Simulation summary

PBE gives ordered MnHg0.5Cd0.5 (No. 225) (uniaxial strain ε = +1.2% along [111]) a net magnetic moment of 0.00 μB per atom. LDA predicts that YScGaN3 (P3m1) has a mean electron effective mass of 0.34 electron masses.